Computed values

Q: What does DFT-PBEsol give for random substitution of silicon by nickel in Ni1 Si2 (space group Fm-3m) (12.1 defects per 100 lattice sites, i.e. 18% of the Si sublattice)?
A: The typical spacing from one nickel atom to the closest other nickel atom is 2.41 Å, the typical distance d(Ni–Si) to the closest Si atom is 2.26 Å and the typical spacing from one silicon atom to the closest other silicon atom is 2.64 Å.

Q: What does DFT-PBEsol give for NiSi (amorphous) (liquid-quenched) (remark: a learned potential made the glass)?
A: The typical nearest-neighbor distance r_NN among Ni atoms is 2.50 Å, the characteristic distance from Ni to its nearest Si neighbour is 2.27 Å and the typical nearest-neighbor distance r_NN among Si atoms is 2.53 Å.

Task: estimate the DFT-PBEsol result for randomly distributed Ni vacancies in Al3 Ni2 (space group P-3m1) (6.0 defects per 100 lattice sites, i.e. 15% of the Ni sublattice).
Answer: typical spacing from one nickel atom to the closest other nickel atom 2.69 Å, typical distance d(Ni–Al) to the closest Al atom 2.40 Å and typical spacing from one aluminum atom to the closest other aluminum atom 2.71 Å